Simulation summary

Within r²SCAN+rVV10, a surface Ti atom (bonded to H and 9 Ti; level with the adsorbate-free surface's top heavy atom; one of 2 alike) beside the adsorbed product of the step NH3 → NH2* + H* (NH3 dissociates at a bond to H) on adsorbate-free Ti(0001) (surface concentration Γ = 0.84 nm⁻²) (remark: the product may have lower forms) is found to have a titanium–hydrogen bond length of 1.97 Å, a shortest Ti–Ti bond of 2.75 Å and a longest Ti-Ti bond distance of 3.00 Å.